Formula  Symmetry  Case  Theory  Result
Mn2Co4AlSi  C2/m  -  SOGGA  magnetic moment 1.1 μ_B/atom
AuK$_{2}$P  Cmcm  -  GLLB-SC  calculated width of the largest electronic gap close to E$_{F}$ 2.281 eV; calculated gap between the highest occupied and lowest unoccupied levels 2.281 eV
Al$_{4}$CuRu$_{3}$  Pmmm  Ga$_{Al}$ (next to 6 Al and 8 Ru), substitution level 1/16  GGA-PBEsol  mean density of states in a window of roughly ±0.4 eV centred on E$_{F}$ 0.337 states/eV per atom
PtIr$_{2}$Ge$_{4}$  C2/m  -  PET-OMat-S (machine-learned potential)  volume 18 Å^3/atom